Simulation summary

1. NiCp adsorbed on Si-terminated NiSi2(111) precovered with 15.6 Ni per nm², simulation cell of 1.15 nm² in the surface plane: rev-vdW-DF2 shortest bond from adsorbate Ni to surface Si 2.39 Å, shortest bond from adsorbate Ni to surface Ni 2.41 Å, longest Ni-C bond length within the adsorbate 2.19 Å, longest C-C bond length within the adsorbate 1.44 Å
2. Ni(cyclo[CCHCHCHCH])(NO) adsorbed on Ni/Si-terminated NiSi(010) (axes b < a < c): rev-vdW-DF2 (remark: an adsorbate's ring lies on the surface, and has nearly left its metal) shortest bond from adsorbate Ni to surface Si 2.31 Å, shortest bond from adsorbate Ni to surface Ni 2.45 Å, shortest bond from adsorbate C to surface Si 1.94 Å, shortest bond from adsorbate C to surface Ni 2.18 Å, shortest bond from adsorbate N to surface Si 1.79 Å, shortest bond from adsorbate O to surface Si 1.73 Å